## wurtzite MgO with 1 Zn on Mg sites in a 16-formula-unit supercell, at zero stress
DFT-LDA results
remark: not checked against measurements; the wurtzite cell's phonons weren't tested
ΔE vs. the rock-salt structure: 148.3 meV per formula unit

## In-Ga-Zn oxide (amorphous, 1:4:1 metal atomic ratio), Ga atom (bonded to 5 O; to 4 O without the defect; 2.52 Å from the defect) at interstitial H (charge -1; as a hydroxyl; nearest metals Ga at 2.3 Å, Ga at 2.5 Å, Ga at 2.5 Å, Ga at 2.6 Å and Ga at 2.7 Å)
r2SCAN meta-GGA results
remark: such values missed their lab check; a learned potential made the glass; it may ionize in a larger cell; metals trap two of the electrons, and in HSE06 such forms are almost never as stable as charge +1
⁷¹Ga QCC (C_Q): 17.4 MHz
quadrupolar asymmetry parameter η$_{Q}$: 0.72

## cubic BN (F-43m) with O on 1.56% of the N sites (1.3×10²¹ cm⁻³), periodic array of neutral dopants, at the undoped r2SCAN lattice, no spin-orbit coupling
LAK on r²SCAN geometries results
remark: the same calculation in HSE06 missed its lab check
calculated ΔE$_{g}$ on doping (host-like band edges): -0.058 eV

## a-GaZnO (Ga:Zn = 1:2), O atom (bonded to 1 Ga and 2 Zn; 2.81 Å from the defect) at interstitial H (charge -1; as H on metal; nearest metals Zn at 1.7 Å, Zn at 1.7 Å, Zn at 2.6 Å, Ga at 2.7 Å and Zn at 2.7 Å)
r2SCAN meta-GGA results
remark: such values missed their lab check; a learned potential made the glass; usually not the lowest form at this charge
¹⁷O NMR quadrupolar coupling parameter C_Q: 5.40 MHz
quadrupolar asymmetry parameter η$_{Q}$: 0.38